When the etch step (*O)2SiF2 + HF(g) → (*O)SiF3 + *OH (HF breaking the Si-O back bond, with a neighbouring group of the surface as the proton's relay; once the site has reacted with 1 HF) on non-crystalline SiO2 with free OH at an areal density of 1.4 nm⁻² (at the silicon atom that originally has 1.58 and 1.58 Å Si-F bonds and 1.59 and 1.60 Å Si-O bonds, losing the 1.60 Å bond, 1.45 nm² per cell) is calculated with rev-vdW-DF2//r²SCAN+rVV10 (remark: not checked against measurements; one patch of a glass that a learned potential made; one site of one small amorphous model; the surface is metastable, as it has a lower form), the adsorption energy before reaction (negative if bound) is -0.43 eV and the reaction energy (from the separated reactants to the product, at the best site found) is -0.57 eV.